Calculated properties

Ti(SH) + SH dissociation channel of the isolated Ti(SH)₂ molecule by B2GP-PLYP-D3(BJ)//ωB97X-D3(BJ) (remark: not checked against measurements) => D_0 3.77 eV
gas-phase dissociation InMe2(SiMe3) → InMe2 + SiMe3 by B2GP-PLYP-D3(BJ)//ωB97X-D3(BJ) (remark: not checked against measurements) => D_0 2.66 eV
gas-phase dissociation SiMe2Br → SiMe2 + Br by PBE0-D3(BJ)//ωB97X-D3(BJ) (remark: not checked against measurements) => D_0 3.31 eV
the gas-phase dissociation ReO3Br → ReO3 + Br by B2GP-PLYP-D3(BJ)//ωB97X-D3(BJ) (remark: not checked against measurements) => D_0 3.83 eV
vapor-phase elimination of atomic Cl from Ta(GeH₃)Cl₄ to give Ta(GeH₃)Cl₃ by B2GP-PLYP-D3(BJ)//ωB97X-D3(BJ) (remark: not checked against measurements) => D_0 3.97 eV
gas-phase dissociation SiH3CH2SiH2Me → SiH2Me + CH2SiH3, parent molecule: 1,3-disilabutane by ωB97M-V//ωB97X-D3(BJ) (remark: not checked against measurements) => D_0 3.85 eV
gas-phase dissociation SnMe2(SiH3) → SnMe(SiH3) + CH3 by r²SCAN-D4//ωB97X-D3(BJ) (remark: not checked against measurements) => D_0 1.76 eV
vapor-phase elimination of atomic Cl from BCl₂(O₂CH) to give BCl(O₂CH) by ωB97M-V//ωB97X-D3(BJ) (remark: not checked against measurements) => D_0 4.41 eV
H atom loss from gas-phase CH₂FCH=CH₂ to form CHFCHCH₂, parent molecule: 3-fluoropropene by PBE0-D3(BJ)//ωB97X-D3(BJ) (remark: not checked against measurements) => D_0 3.33 eV
the gas-phase dissociation CFClI2 → CClI2 + F by ωB97M-V//ωB97X-D3(BJ) (remark: not checked against measurements) => D_0 4.37 eV
the gas-phase dissociation Ni(PF3)2 → Ni(PF3) + PF3 by PBE0-D3(BJ)//ωB97X-D3(BJ) (remark: not checked against measurements) => D_0 1.68 eV
gas-phase dissociation Zr(NMe2)4 → Zr(NMe2)3 + NMe2 by r²SCAN-D4//ωB97X-D3(BJ) (remark: not checked against measurements) => D_0 3.51 eV
gas-phase dissociation WF6(PMe3) → WF6 + PMe3 by ωB97M-V//ωB97X-D3(BJ) (remark: not checked against measurements) => D_0 0.64 eV
vapor-phase elimination of atomic Cl from ZrCl₂Br to give ZrClBr by B2GP-PLYP-D3(BJ)//ωB97X-D3(BJ) (remark: not checked against measurements) => D_0 5.27 eV
the gas-phase dissociation Al(EtCp)Me2 → Al(EtCp)Me + CH3 by B2GP-PLYP-D3(BJ)//ωB97X-D3(BJ) (remark: not checked against measurements) => D_0 3.23 eV
gas-phase dissociation V(OiPr) → V + OiPr by ωB97M-V//ωB97X-D3(BJ) (remark: not checked against measurements; a ground state's spin is unsure) => D_0 3.78 eV
gas-phase dissociation Si(tBu)F2 → Si(tBu)F + F by B2GP-PLYP-D3(BJ)//ωB97X-D3(BJ) (remark: not checked against measurements) => D_0 5.26 eV
gas-phase dissociation TaCl4(NEt2) → TaCl3(NEt2) + Cl by ωB97M-V//ωB97X-D3(BJ) (remark: not checked against measurements) => D_0 3.71 eV
the gas-phase dissociation TaFCl3 → TaFCl2 + Cl by PBE0-D3(BJ)//ωB97X-D3(BJ) (remark: not checked against measurements; a ground state's spin is unsure) => D_0 4.33 eV
gas-phase dissociation Ga(O)Me → GaMe + O by ωB97M-V//ωB97X-D3(BJ) (remark: not checked against measurements) => D_0 4.23 eV
ZnCl + GeH₃ dissociation channel of the isolated Zn(GeH₃)Cl molecule by B2GP-PLYP-D3(BJ)//ωB97X-D3(BJ) (remark: not checked against measurements) => D_0 2.98 eV
the gas-phase dissociation CoF2(NH2) → CoF(NH2) + F by r²SCAN-D4//ωB97X-D3(BJ) (remark: not checked against measurements; an electronic state is unsure) => D_0 3.88 eV
the gas-phase dissociation Ir(N2) → Ir + N2 by B2GP-PLYP-D3(BJ)//ωB97X-D3(BJ) (remark: not checked against measurements) => D_0 1.09 eV
the gas-phase dissociation SO3 → SO2 + O by r²SCAN-D4//ωB97X-D3(BJ) (remark: not checked against measurements) => D_0 3.73 eV